Simulation summary

Zr3Ru4Ga (P4/mmm), dilute Ca solute by PBEsol -> solution enthalpy ΔH$_{sol}$ of calcium 0.78 eV, solution energy of Ca at the solubility limit 0.96 eV, Ca impurity relaxation volume Ω$_{rel}$ 8.4 Å3